Calculated properties

- hexagonal Pd$_{2}$Si (P-62m, no. 189), ruthenium in an interstitial position (Ru$_{\mathrm{i}}$): PBEsol on r2SCAN geometries (remark: not checked against measurements; it pushes an atom of Pd off its site) solution energy of Ru relative to bulk Ru 1.32 eV
- amorphous In$_{2}$O$_{3}$, In atom (with a share of the trapped electrons; neighbours O at 2.05, 2.13 and 2.23 Å; nearest metal In at 3.00 Å; 4.37 Å from the defect) at interstitial H (charge -1; as a hydroxyl; nearest metals In at 2.3 Å, In at 2.6 Å, In at 2.7 Å, In at 2.9 Å and In at 3.0 Å): r2SCAN meta-GGA (remark: such values missed their lab check, which had only other elements; a learned potential made the glass; metals trap two of the electrons, and in HSE06 such forms are almost never as stable as charge +1; includes a lasting rearrangement of the glass) quadrupole coupling constant C_Q of ¹¹⁵In -286 MHz, quadrupolar asymmetry parameter η$_{Q}$ 0.58
- a vacancy of O at the 180° domain wall on (11-20) in wurtzite ZnO, the armchair inversion boundary, charge 0, one defect per 116 Å² of wall: r2SCAN on r2SCAN+rVV10 geometries (remark: not checked against measurements) defect-to-DW binding energy (positive means attraction) 0.104 eV, unsigned energy difference of the defect between the two domains 0.000 eV
- Sc- and H-doped o-Hf$_{0.5}$Zr$_{0.5}$O$_{2}$ (Pca2₁), Sc on 6.25% of cation sites and H on 3.12% of anion sites, stress-free, one Hf$_{15}$Zr$_{15}$Sc$_{2}$O$_{62}$H$_{2}$ SQS, monodomain, 1 = long axis, 3 = polarization direction with fluorite as the nonpolar reference: r2SCAN meta-GGA (remark: not checked against measurements) elastic constant C$_{44}$ 87 GPa, elastic constant C$_{55}$ 85 GPa, elastic constant C$_{66}$ 122 GPa
- the gas-phase abstraction Si(CH3)4 + H → Si(CH2)(CH3)3 + H2: transition-state theory with Eckart tunneling on PBE0-D3(BJ)//ωB97X-D3(BJ) decadic logarithm of the reaction rate constant in cm³ per molecule per second at 100 °C in the high-pressure limit -13.1, decadic logarithm of the reaction rate constant in cm³ per molecule per second at 200 °C in the high-pressure limit -12.5, decadic logarithm of the reaction rate constant in cm³ per molecule per second at 300 °C in the high-pressure limit -12.0, decadic logarithm of the reaction rate constant in cm³ per molecule per second at 400 °C in the high-pressure limit -11.6
- monoclinic HfO$_{2}$ (P2$_{1}$/c, no. 14), strontium substitutional on hafnium (SrHf), charge -1, spin 1/2, about C1 symmetry, nucleus: Hf with 7 O at 1.97 to 2.30 Å, 2.09 Å from the atom with the most spin: DD-PBE0 on HSE06 geometries (remark: this charge is never the stable one) Voronoi spin population of the atom -0.012 electrons
- pseudomorphic Si0.5Ge0.5 on Si(001), Si atom (bonded to 3 Si at 2.35 to 2.48 Å; 2.1 Å from the defect's centre; 2.4 Å into the Si from the interface) at a Si vacancy (charge 0; 3.4 Å into the Si from the interface) in a stack: HSE06 ΔSCF (remark: atoms' shifts narrowly missed their lab check; one small model of the interface; the frozen core made Si's shifts 12% too large in test molecules; includes this model's interface dipole) Si 2p core-level shift relative to the mean binding energy inside defect-free Si$_{0.5}$Ge$_{0.5}$ 0.01 eV
- amorphous SiO2 with 4.1 OH per nm², etch step (*O)2SiF2 + H(g) → (*O)SiHF2 + *O• (H• breaking the Si-O back bond, from the Si side; once the site has reacted with 1 HF), at a site with one Si that starts bonded to F at 1.57, F at 1.58, O at 1.60 and O at 1.61 Å, whose 1.61 Å bond breaks, 1.45 nm² cell: r2SCAN+rVV10 (remark: not checked against measurements; its electronic state is in doubt; one patch of a glass that a learned potential made; one site of one small amorphous model; other bonds change too; the surface is metastable, as it has a lower form) product energy relative to the separated reactants 2.00 eV
- In-Zn-O in the amorphous phase (In:Zn at. ratio 2:1), In atom (bonded to 5 O; 3.57 Å from the defect) at interstitial H (charge -1; as a hydroxyl; nearest metals Zn at 2.4 Å, Zn at 2.5 Å, In at 2.7 Å, In at 2.8 Å and In at 3.0 Å): LAK on r2SCAN geometries (remark: such values missed their lab check, which had only other elements; a learned potential made the glass; metals trap two of the electrons, and in HSE06 such forms are almost never as stable as charge +1; includes a lasting rearrangement of the glass) quadrupole coupling constant C_Q of ¹¹⁵In 310 MHz
- gaseous SeH(tBu), name: (tert-butyl)hydridoselenium: binary-encounter-Bethe (BEB) theory on Hartree-Fock orbitals with an ωB97M-V threshold (remark: this method missed its lab check) peak electron-impact TICS 15.2 Å²
- Zr-doped layered hexagonal Al$_{0.75}$Sc$_{0.25}$N with charge-compensating cation vacancies (Zr on 6.25%, vacancies on 2.08% of cation sites), layers held flat, epitaxially strained to the (0001) plane of the wurtzite phase at -2% biaxial strain, single Al$_{32}$Sc$_{12}$Zr$_{3}$N$_{48}$ SQS: r2SCAN+rVV10 average effective coordination number of Al 3.3, average bond length l$_{av}$ of Al 1.815 Å, average effective coordination number of Sc 4.1, average bond length l$_{av}$ of Sc 2.021 Å, average effective coordination number of Zr 4.3, average bond length l$_{av}$ of Zr 2.029 Å
- SiF$_{3}$CH$_{3}$ on ZrSi$_{2}$(021) (axes c < a < b), Si termination: detailed balance with unit sticking on rev-vdW-DF2 (remark: this method missed its lab check on binding energies) log10 of the thermal desorption rate constant k$_{des}$ in s⁻¹ at 200 °C 13.0, log10 of the thermal desorption rate constant k$_{des}$ in s⁻¹ at 300 °C 13.3, log10 of the thermal desorption rate constant k$_{des}$ in s⁻¹ at 400 °C 13.5
- In-Zn-O in the amorphous phase (In:Zn at. ratio 1:5), O atom (bonded to 4 Zn at 1.88 to 2.02 Å) (the lower in coupling of 2 such), non-defective cell, melt-quench realization 6: HSE06 on r2SCAN geometries (remark: such values missed their lab check; a learned potential made the glass; the sign means little, as η is near 1) C_Q(¹⁷O) -2.26 MHz
- aqueous Mo-O scission with F⁻ as the etching species (MoO$_{2}$(OH)-OMoO$_{2}$OH cluster for MoO$_{3}$), no extra explicit waters, [etchant] = 1 mol/L, route where the incoming group first coordinates the metal: ωB97M-V/SMD//B3LYP-D4 (remark: this method missed its lab check; the change with temperature is unreliable; the vibrations don't confirm a saddle; the metal has fewer neighbors than in many solids, so may react far more easily than its film; the metal may hold too few waters; with so few waters the barrier may be far off; ωB97M-V's barriers on metals are below measured ones; forms with a further bridge, which can be much lower, were left out) Gibbs free energy barrier at 80 °C (largest rise from the reactants or any preceding minimum) 23.2 kJ/mol, log₁₀(k$_{TST}$/s⁻¹) per bond (80 °C, [etchant] = 1 M) 9.4
- wurtzite GaN (P6$_{3}$mc, no. 186), calcium-manganese pair (CaGa–MnGa), net spin moment: 3 μB for charge 0, 4 μB for charge -1: HISS + one-dimensional multiphonon theory with HSE06 coupling (remark: from an extrapolated curve; other routes probably dominate; such values missed their lab check badly, and real capture can be far faster) direct nonradiative multiphonon hole capture cross section at room temperature, initial charge state -1 6.8e-16 cm²
- gaseous Hf(NHtBu)(OMe)3⁻, doublet, anion of: (tert-butylamido)trimethoxohafnium: ωB97X-D3(BJ) (remark: the ion is at best metastable) lowest single-ligand methoxide spin population (Hirshfeld analysis) 0.02, highest sum of Hirshfeld atomic spin populations over one methoxido ligand 0.13